Al1 Gd2 Rh3 (space group R-3m, No. 166) | r2SCAN | volume 18.0 Å³/atom
Cu1 I1 O6 Sr1 (space group P-31c, No. 163), -3% biaxial strain in the (0001) plane | r2SCAN | volume 13.3 Å³/atom
Au1 P1 Pt5 (space group P4/mmm, No. 123) | r2SCAN | volume 15.6 Å³/atom
IrCo3Ni (space group Imm2) | r2SCAN | volume 11.6 Å³/atom